{"compound": "NbCr2Se2S4", "space_group": "No. 8", "method": "r2SCAN+rVV10", "ΔH_f [eV atom⁻¹]": -0.93}